{"formula": "HfZrO4", "sg": "Pc", "case": "Sc on Hf's site next to Sc on Hf's site, polar orthorhombic phase, Hf and Zr in alternate (001) planes, charge -1, spin 1/2, about C1 symmetry, nucleus: O with 1 Sc at 2.06 Å, 1 Zr at 2.11 Å and 1 Hf at 2.16 Å, 2.63 Å from the atom with the most spin", "xc": "r2SCAN on HSE06 geometries", "remark": "this charge is never the stable one", "quadrupole coupling eQVzz/h of ¹⁷O [MHz]": 1.67, "net spin on the atom (in its Voronoi cell) [electrons]": 0.095}
{"formula": "baddeleyite (ZrO₂)", "case": "C_O–Ti_Zr center, charge +1, spin 1/2, on the O site with 3 Zr at a mean 2.09 Å, about C1 symmetry, nucleus: O with 3 Zr at 2.04 to 2.15 Å, 2.85 Å from the atom with the most spin", "xc": "r2SCAN on HSE06 geometries", "remark": "this charge is never the stable one", "quadrupole coupling eQVzz/h of ¹⁷O [MHz]": 0.57, "net spin on the atom (in its Voronoi cell) [electrons]": 0.033}
{"formula": "corundum (Al₂O₃)", "case": "Irᵢ center, charge +2, spin 1/2, about Ci symmetry, nucleus: O with 4 Al at 1.88 to 2.08 Å and 1 Ir at 2.22 Å, 2.22 Å from the atom with the most spin, mean of 2 alike", "xc": "r2SCAN on HSE06 geometries", "quadrupole coupling eQVzz/h of ¹⁷O [MHz]": 1.85, "net spin on the atom (in its Voronoi cell) [electrons]": 0.158}
{"formula": "monoclinic HfO₂", "sg": "P2₁/c", "case": "Ir_Hf center, charge -2, spin 1/2, about C1 symmetry, nucleus: O with 3 Hf at 2.04 to 2.13 Å, 3.03 Å from the atom with the most spin", "xc": "DD-PBE0 on HSE06 geometries", "remark": "this charge is never the stable one; the sign means little, as η is near 1", "quadrupole coupling eQVzz/h of ¹⁷O [MHz]": 0.71}
{"formula": "hafnon (HfSiO₄)", "case": "F_O–Y_Hf center, charge +1, spin 1/2, about Cs symmetry, nucleus: O with 1 Si at 1.61 Å, 1 Y at 2.20 Å and 1 Hf at 2.23 Å, 2.98 Å from the atom with the most spin, mean of 2 alike", "xc": "DD-PBE0 on HSE06 geometries", "remark": "the sign means little, as η is near 1", "quadrupole coupling eQVzz/h of ¹⁷O [MHz]": -2.45}
{"formula": "rutile TiO₂", "case": "Ru_Ti center, charge +1, spin 3/2, about D2h symmetry, nucleus: O with 3 Ti at 1.94 to 1.99 Å, 4.57 Å from the atom with the most spin, mean of 8 alike", "xc": "r2SCAN on HSE06 geometries", "remark": "the sign means little, as η is near 1", "quadrupole coupling eQVzz/h of ¹⁷O [MHz]": 1.21}
{"formula": "α-quartz GeO₂", "sg": "P3₁21", "case": "Hf_Ge–P_Ge center, charge 0, spin 1/2, about C1 symmetry, nucleus: O with 2 Ge at 1.73 to 1.79 Å, 1.79 Å from the atom with the most spin, the higher in isotropic coupling's size of 2 such", "xc": "r2SCAN on HSE06 geometries", "remark": "this charge is never the stable one", "quadrupole coupling eQVzz/h of ¹⁷O [MHz]": -7.68, "net spin on the atom (in its Voronoi cell) [electrons]": 0.079}
{"formula": "low quartz (SiO₂)", "case": "S_O–S_O center, charge +1, spin 1/2, about C2 symmetry, nucleus: O with 2 Si at 1.60 to 1.63 Å, 3.06 Å from the atom with the most spin, mean of 2 alike", "xc": "r2SCAN on HSE06 geometries", "quadrupole coupling eQVzz/h of ¹⁷O [MHz]": -4.96, "net spin on the atom (in its Voronoi cell) [electrons]": 0.008}
{"formula": "rutile SnO₂", "sg": "P4₂/mnm", "case": "Ni_Sn center, charge +1, spin 1/2, about C2v symmetry, nucleus: O with 1 Ni at 1.93 Å and 2 Sn at 2.30 Å, with the most spin", "xc": "r2SCAN on HSE06 geometries", "quadrupole coupling eQVzz/h of ¹⁷O [MHz]": -6.05, "net spin on the atom (in its Voronoi cell) [electrons]": 0.670}
{"formula": "wurtzite ZnO", "sg": "P63mc", "case": "Pd on Zn's site, charge 0, spin 1, about Cs symmetry, nucleus: O with 3 Zn at 1.97 Å and 1 Pd at 2.14 Å, 2.14 Å from the atom with the most spin, mean of 2 alike", "xc": "r2SCAN on HSE06 geometries", "quadrupole coupling eQVzz/h of ¹⁷O [MHz]": -2.00, "net spin on the atom (in its Voronoi cell) [electrons]": 0.174}
{"formula": "zircon-type ZrSiO₄", "case": "La_Zr–V_O center, charge +2, spin 1/2, about C1 symmetry, nucleus: O with 1 Si at 1.65 Å and 2 Zr at 2.12 to 2.88 Å, with the most spin", "xc": "r2SCAN on HSE06 geometries", "remark": "the defect's images may have set the spin's place", "quadrupole coupling eQVzz/h of ¹⁷O [MHz]": -8.06, "net spin on the atom (in its Voronoi cell) [electrons]": 0.508}
{"formula": "β-Ga₂O₃", "case": "Be_Ga–Be_Ga center, charge -1, spin 1/2, on the Ga site with 4 O at a mean 1.84 Å and the Ga site with 4 O at a mean 1.84 Å, about Cs symmetry, nucleus: O with 1 Be at 1.64 Å and 2 Ga at 1.90 to 1.93 Å, 2.7 Å from the atom with the most spin, mean of 2 alike", "xc": "r2SCAN on HSE06 geometries", "quadrupole coupling eQVzz/h of ¹⁷O [MHz]": 4.55, "net spin on the atom (in its Voronoi cell) [electrons]": 0.029}
{"formula": "diamond (C)", "case": "Al_C–O_C center, charge 0, spin 1/2, about Cs symmetry, nucleus: O with 2 C at 1.45 Å and 1 Al at 1.71 Å, part of the defect, 2.09 Å from the atom with the most spin", "xc": "r2SCAN on HSE06 geometries", "quadrupole coupling eQVzz/h of ¹⁷O [MHz]": -11.0, "net spin on the atom (in its Voronoi cell) [electrons]": 0.088}